First-principles data

| Formula | Symmetry | Case | Functional | Result |
|---|---|---|---|---|
| monoclinic KSbI4 | C2/m, #12 | biaxially strained by -0.75% in the (100) plane | r²SCAN+D3(BJ) | energy relative to the unstrained cell 0.379 meV/atom; mean in-plane stress, positive in tension -0.175 GPa |
| trigonal Na2PtC6N6 | P-31m, #162 | biaxially strained by +1% in the (0001) plane | PET-OMAD-S (machine-learned potential) | energy relative to the unstrained cell 0.205 meV/atom; mean in-plane stress, positive in tension 0.198 GPa |
| cubic TiMnCo4 | F-43m, #216 | biaxially strained by +3% in the (001) plane | MACE-MPA-0 (machine-learned potential) | energy relative to the unstrained cell 14.82 meV/atom; mean in-plane stress, positive in tension 6.109 GPa |
| monoclinic Co3AgCu4 | Cm, #8 | [100]–[010] shear strain: +2.25% | PET-OMat-S (machine-learned potential) | energy relative to the unstrained cell 0.758 meV/atom; shear stress 0.854 GPa |